| compound | symmetry | theory | hole mass (harmonic mean over directions) [m_e] |
|---|---|---|---|
| NaGeBiTe$_3$ | P3m1 | OFR2 | 0.472 |